DFT results

crystal  symmetry  system  method  magnetization M [μB/atom]
Fe$_2$SeS  P$\bar{6}$m2  same cell size and shape as Ti$_2$SeS  PBEsol  1.44
CuRh  P$\bar{6}$m2  -  PBEsol  0.07